DFT results

MoOCl2–O bond-breaking step MoO2Cl2* → MoOCl2* + O* on Si-terminated t-MoSi2(112) with 4.0 N(CH3)2 nm⁻² preadsorbed, 1.24 nm² cell
functional: optB88-vdW//rev-vdW-DF2
remark: the same calculation in rev-vdW-DF2 missed its lab check on clean surfaces' barriers; the surface itself rearranges; any barrier to entering the layer is left out
transition-state energy relative to the gas-phase reactant: -2.54 eV

reaction AlCl3* → AlCl2* + Cl* on Al-terminated θ-CuAl2(001) precovered with 3.8 (Cp) per nm², 1.83 nm² cell
functional: rev-vdW-DF2
remark: this method missed its lab check on clean surfaces' barriers; the surface itself rearranges; the layer rearranges into a higher form than its reference, and a lower one may exist; the search may have missed a lower arrangement of the layer; any barrier to entering the layer is left out; only an estimate, as no saddle converged
transition-state energy relative to the gas-phase reactant: 0.13 eV

conversion of Rh(acac)(CO)2* to co-adsorbed Rh(acac)(CO)* and CO* on Rh(111) covered beforehand with 6.4 CH3 per nm², 1.57 nm² cell, acac: acetylacetonate
functional: RPBE//rev-vdW-DF2
remark: any barrier to entering the layer is left out
transition-state energy relative to the gas-phase reactant: -0.04 eV

reaction AlH3(N(CH3)3)* → AlH3* + N(CH3)3* on Al-terminated γ-TiAl(110) precovered with 8.8 CH3 per nm², 1.37 nm² cell
functional: optB88-vdW//rev-vdW-DF2
remark: the same calculation in rev-vdW-DF2 missed its lab check on clean surfaces' barriers; the surface itself rearranges; counts from the reactant's rearranged layer; the search may have missed a lower arrangement of the layer; may include a further rebuilding of the surface; the layer is metastable; only an estimate, as no saddle converged
transition-state energy relative to the gas-phase reactant: -0.84 eV
change in transition-state energy from the clean surface, with both energies relative to the gas: 0.01 eV

step CH3CH(CH3)OH* → CH3C(CH3)OH* + H* on COD-precovered Ru(0001) (1.3 COD/nm²), 1.59 nm² cell, cod: 1,5-cyclooctadiene
functional: r2SCAN+rVV10//rev-vdW-DF2
remark: the same calculation in rev-vdW-DF2 missed its lab check on clean surfaces' barriers; any barrier to entering the layer is left out
transition-state energy relative to the gas-phase reactant: -0.10 eV

reaction Si2Cl6* → 2 SiCl3* on Ni-terminated δ-Ni2Si(100) (axes b < a < c) precovered with 1.9 CH2CHCH2 per nm², 1.05 nm² cell
functional: RPBE//rev-vdW-DF2
remark: the barrier may be too high, as the path starts above the reactants' lowest state; the layer rearranges into a higher form than its reference, and a lower one may exist
transition-state energy relative to the gas-phase reactant: 2.85 eV

the reaction Ir(MeCp)(cod)* → Ir(cyclo[C(CH2)CHCHCHCH])(cod)* + H* on Ir(111) precovered with 5.6 NH per nm², 1.61 nm² cell, cod: 1,5-cyclooctadiene
functional: rev-vdW-DF2
remark: this method missed its lab check on clean surfaces' barriers; the layer has a lower arrangement that the search missed; the barrier may be too high, as the path starts above the reactants' lowest state; the search may have missed a lower arrangement of the layer; any barrier to entering the layer is left out
transition-state energy relative to the gas-phase reactant: 0.18 eV

*MoO2I2 → *MoOI2 + *O on NH*-precovered Mo(110), 10.7 NH* nm⁻², 1.12 nm² cell
functional: optB88-vdW//rev-vdW-DF2
remark: the same calculation in rev-vdW-DF2 missed its lab check on clean surfaces' barriers; the saddle has no imaginary mode on a rigid slab; the layer rearranges into a higher form than its reference, and a lower one may exist
transition-state energy relative to the gas-phase reactant: -2.68 eV
change in transition-state energy from the clean surface, with both energies relative to the gas: 3.07 eV

Al(iPr-amd)Cl2(ads) → AlCl2(ads) + iPr-amd(ads) on Ni2Al3(10-11) with Al termination, iPr-amd: N,N'-diisopropylacetamidinate
functional: RPBE//rev-vdW-DF2
transition-state energy relative to the gas-phase reactant: 0.96 eV

NbI5* dissociation into NbI4* and I* on Si-terminated NbSi2(10-12) with 9.8 preadsorbed H atoms per nm², 1.53 nm² cell
functional: RPBE//rev-vdW-DF2
remark: the surface itself rearranges; the layer rearranges into a higher form than its reference, and a lower one may exist; any barrier to entering the layer is left out
transition-state energy relative to the gas-phase reactant: 0.11 eV

Si2H6* → 2 SiH3* reaction on the mixed nickel/silicon-terminated NiSi(111) carrying 8.6 CO nm⁻², 1.16 nm² cell
functional: RPBE//rev-vdW-DF2
remark: the saddle has no imaginary mode on a rigid slab; the surface itself rearranges; the layer rearranges into a higher form than its reference, and a lower one may exist; DFT didn't follow the whole path
transition-state energy relative to the gas-phase reactant: 3.35 eV

reaction AlH3(N(CH3)3)* → AlH3* + N(CH3)3* on Al-terminated RuAl(100) precovered with 2.5 (EtCp) per nm², 1.61 nm² cell
functional: RPBE//rev-vdW-DF2
remark: the barrier may be too high, as the path starts above the reactants' lowest state; the layer rearranges into a higher form than its reference, and a lower one may exist; the search may have missed a lower arrangement of the layer; any barrier to entering the layer is left out; only an estimate, as no saddle converged
transition-state energy relative to the gas-phase reactant: 0.68 eV

decomposition of SiH3CH3* to SiH2CH3* + H* over silicon-terminated tetragonal WSi2(112) with preadsorbed chlorine (8.0 atoms/nm²), 1.24 nm² cell
functional: rev-vdW-DF2
remark: this method missed its lab check on clean surfaces' barriers; the layer has a lower arrangement that the search missed; the surface itself rearranges; counts from the reactant's rearranged layer; the top may be too high, as its layer is in a higher form than the reactant's; may include a further rebuilding of the surface
transition-state energy relative to the gas-phase reactant: 1.55 eV

reaction Si2Cl6* → 2 SiCl3* on Co/Si-terminated CoSi(100) precovered with 1.3 iPr-amd per nm², 1.56 nm² cell, iPr-amd: N,N'-diisopropylacetamidinate
functional: RPBE//rev-vdW-DF2
remark: only an estimate, as no saddle converged
transition-state energy relative to the gas-phase reactant: 2.58 eV

Si3H8* dissociation to SiH3SiH2* and SiH3* on the Si-terminated TaSi2(10-12) surface at a precoverage of 7.9 Br nm⁻², 1.53 nm² cell
functional: RPBE//rev-vdW-DF2
remark: the layer has a lower arrangement that the search missed; the surface itself rearranges; the layer rearranges into a higher form than its reference, and a lower one may exist; may include a further rebuilding of the surface; only an estimate, as no saddle converged
transition-state energy relative to the gas-phase reactant: 3.97 eV

the reaction Si2Cl6* → 2 SiCl3* on Si-terminated IrSi(011) (axes b < a < c) precovered with 19.1 Ir per nm², 1.57 nm² cell
functional: RPBE//rev-vdW-DF2
remark: DFT didn't follow the whole path; the saddle is mainly another motion than the bond's breaking
transition-state energy relative to the gas-phase reactant: 1.58 eV

RuCl2(CO)3(ad) → RuCl(CO)3(ad) + Cl(ad) on RuSi(110) (CsCl prototype, Ru/Si-terminated) with CH3 precoverage 6.2 nm⁻², 0.97 nm² cell
functional: RPBE//rev-vdW-DF2
remark: the barrier may be too high, as the path starts above the reactants' lowest state; the saddle has no imaginary mode on a rigid slab; the surface itself rearranges; the layer rearranges into a higher form than its reference, and a lower one may exist
transition-state energy relative to the gas-phase reactant: 2.47 eV
change in transition-state energy from the clean surface, with both energies relative to the gas: 3.45 eV

decomposition of Si3H8* to SiH3SiH2* + SiH3* on C54-structured TiSi2(111) with Si termination and a precoverage of 4.4 CH3CH(CH3)O/nm², 1.36 nm² cell
functional: r2SCAN+rVV10//rev-vdW-DF2
remark: the same calculation in rev-vdW-DF2 missed its lab check on clean surfaces' barriers; the layer has a lower arrangement that the search missed; the saddle has no imaginary mode on a rigid slab; the surface itself rearranges; counts from the reactant's rearranged layer; the top may be too high, as its layer is in a higher form than the reactant's; the search may have missed a lower arrangement of the layer
transition-state energy relative to the gas-phase reactant: 1.92 eV

surface reaction SiH2I2* → SiHI2* + H* over PtSi(011), Si-terminated, axes b < a < c, with a preadsorbed Si density of 15.8 per nm², 1.58 nm² cell
functional: RPBE//rev-vdW-DF2
remark: the search may have missed a lower arrangement of the layer
transition-state energy relative to the gas-phase reactant: 0.84 eV

reaction Al(CH3)2Cl* → Al(CH3)Cl* + CH3* on Al/Ni-terminated NiAl(110) precovered with 2.4 dmap per nm², 1.64 nm² cell, dmap: 1-dimethylamino-2-propoxide
functional: r2SCAN+rVV10//rev-vdW-DF2
remark: the same calculation in rev-vdW-DF2 missed its lab check on clean surfaces' barriers; the layer has a lower arrangement that the search missed; the barrier may be too high, as the path starts above the reactants' lowest state; the layer rearranges into a higher form than its reference, and a lower one may exist; any barrier to entering the layer is left out
transition-state energy relative to the gas-phase reactant: -0.53 eV

reaction Sc(Me-amd)Cp2* → Sc(Me-amd)(Cp)* + (Cp)* on Al/Sc-terminated Al3Sc(111) precovered with 10.3 Sc per nm², 2.03 nm² cell, Me-amd: N,N'-dimethylacetamidinate
functional: r2SCAN+rVV10//rev-vdW-DF2
remark: the same calculation in rev-vdW-DF2 missed its lab check on clean surfaces' barriers; the path may rise further; only an estimate, as no saddle converged; the top lies below the separated reactants or products
transition-state energy relative to the gas-phase reactant: -4.23 eV

the reaction AlH(CH3)2* → AlH(CH3)* + CH3* on Al-terminated Al3Ta(110) precovered with 17.9 Ta per nm², 1.4 nm² cell
functional: optB88-vdW//rev-vdW-DF2
remark: the same calculation in rev-vdW-DF2 missed its lab check on clean surfaces' barriers; the barrier may be too high, as the path starts above the reactants' lowest state; further bonds break past the saddle
transition-state energy relative to the gas-phase reactant: -3.17 eV
change in transition-state energy from the clean surface, with both energies relative to the gas: -2.04 eV